{"compound": "thallium zinc phosphate (TlZnPO₄)", "space_group": "P2₁", "system": "(100) surface, terminated by Tl over O, from the bulk band edges", "method": "r²SCAN", "valence band maximum below the vacuum level [eV]": 6.53}
{"compound": "Cd4OS3", "space_group": "Pmn21", "system": "(010) surface, ending in Cd over S, from the bulk band edges", "method": "r²SCAN", "valence band maximum below the vacuum level [eV]": 6.08}
{"compound": "(0001)-oriented SrIr₂P₂ surface", "space_group": "P3₂21", "system": "terminated by Ir over P, from the bulk band edges", "method": "r²SCAN", "valence band maximum below the vacuum level [eV]": 4.23}
{"compound": "(10-2)-oriented Cs₂Mn(SO₄)₂·6H₂O surface", "space_group": "P2₁/c", "system": "terminated by H over H and H, from the bulk band edges", "method": "HSE", "valence band maximum below the vacuum level [eV]": 5.89}